## amorphous Ga-Zn mixed oxide with a molar Ga-to-Zn ratio of 1:1, 15 O atoms (those within 4 Å of the defect) at an O vacancy holding one H (charge -1; as H on metal; the missing O was bonded to 2 Ga and 1 Zn; nearest metals Ga at 1.2 Å, Ga at 1.7 Å, Zn at 2.7 Å, Ga at 3.5 Å and Zn at 3.6 Å)
r²SCAN results
remark: not checked against measurements; a learned potential made the glass; metals trap two of the electrons; without the cell's charged background, about 0.2 eV higher per unit of positive charge
average initial-state O 1s BE shift vs. the same atoms in the defect-free cell: -0.08 eV

## amorphous In-Ga mixed oxide with a molar In-to-Ga ratio of 1:5, 12 O atoms (those within 4 Å of the defect) at an O vacancy holding one H (charge +1; as H on metal; the missing O was bonded to 1 In and 2 Ga; nearest metals Ga at 1.6 Å, In at 2.3 Å, Ga at 2.7 Å, Ga at 2.9 Å and Ga at 3.2 Å)
r²SCAN results
remark: not checked against measurements; a learned potential made the glass; includes a lasting rearrangement of the glass; without the cell's charged background, about 0.2 eV higher per unit of positive charge
average initial-state O 1s BE shift vs. the same atoms in the defect-free cell: 0.31 eV

## amorphous InGaZnO4 (cooled at 3 K/ps), 12 O atoms (those within 4 Å of the defect) at an O vacancy (charge +2; the missing O was bonded to 1 Ga and 2 Zn; nearest metals Zn at 2.2 Å, Ga at 2.7 Å, Zn at 2.8 Å, Zn at 3.0 Å and Ga at 3.5 Å)
r²SCAN results
remark: not checked against measurements; a learned potential made the glass; includes a lasting rearrangement of the glass; without the cell's charged background, about 0.2 eV higher per unit of positive charge
average initial-state O 1s BE shift vs. the same atoms in the defect-free cell: 0.20 eV

## amorphous In-Ga mixed oxide with a molar In-to-Ga ratio of 1:1, 12 O atoms (those within 4 Å of the defect) at interstitial H (charge -1; as H on metal; nearest metals In at 1.7 Å, Ga at 2.7 Å, In at 2.8 Å, Ga at 2.8 Å and Ga at 3.4 Å)
r²SCAN results
remark: not checked against measurements; a learned potential made the glass; usually not the lowest form at this charge; without the cell's charged background, about 0.2 eV higher per unit of positive charge
average initial-state O 1s BE shift vs. the same atoms in the defect-free cell: 0.02 eV

## amorphous In-Ga-Zn oxide (In:Ga:Zn = 2:3:1), 15 O atoms (those within 4 Å of the defect) at an O vacancy with one H 2.5 Å away (charge -1; as H on metal; the missing O was bonded to 2 In, 1 Ga and 1 Zn; the metals nearest to the vacant site are In at 1.6 Å, Ga at 1.7 Å, Zn at 2.3 Å, In at 2.6 Å and In at 3.5 Å)
r²SCAN results
remark: not checked against measurements; a learned potential made the glass; metals trap two of the electrons, and in HSE06 such forms are almost never as stable as charge +1; without the cell's charged background, about 0.2 eV higher per unit of positive charge
average initial-state O 1s BE shift vs. the same atoms in the defect-free cell: -0.11 eV

## amorphous In-Zn oxide (In:Zn = 5:1), 10 O atoms (those within 4 Å of the defect) at an O vacancy (charge +2; the missing O was bonded to 3 In; nearest metals In at 2.3 Å, In at 2.5 Å, In at 3.0 Å, In at 3.6 Å and In at 3.7 Å)
r²SCAN results
remark: not checked against measurements; a learned potential made the glass; includes a lasting rearrangement of the glass; without the cell's charged background, about 0.2 eV higher per unit of positive charge
average initial-state O 1s BE shift vs. the same atoms in the defect-free cell: -0.13 eV

## amorphous In-Ga mixed oxide with a molar In-to-Ga ratio of 2:1, 13 O atoms (those within 4 Å of the defect) at an O vacancy (charge +2; the missing O was bonded to 4 In; nearest metals In at 2.3 Å, In at 2.3 Å, In at 2.5 Å, In at 2.7 Å and Ga at 3.8 Å)
r²SCAN results
remark: not checked against measurements; a learned potential made the glass; without the cell's charged background, about 0.2 eV higher per unit of positive charge
average initial-state O 1s BE shift vs. the same atoms in the defect-free cell: 0.19 eV

## amorphous Ga-Zn mixed oxide with a molar Ga-to-Zn ratio of 5:1, 16 O atoms (those within 4 Å of the defect) at an O vacancy with one H 2.0 Å away (charge -1; as H on metal; the missing O was bonded to 3 Ga; the metals nearest to the vacant site are Ga at 1.2 Å, Ga at 1.5 Å, Ga at 2.9 Å, Ga at 3.3 Å and Ga at 3.5 Å)
r²SCAN results
remark: not checked against measurements; a learned potential made the glass; metals trap two of the electrons; includes a lasting rearrangement of the glass; without the cell's charged background, about 0.2 eV higher per unit of positive charge
average initial-state O 1s BE shift vs. the same atoms in the defect-free cell: -0.12 eV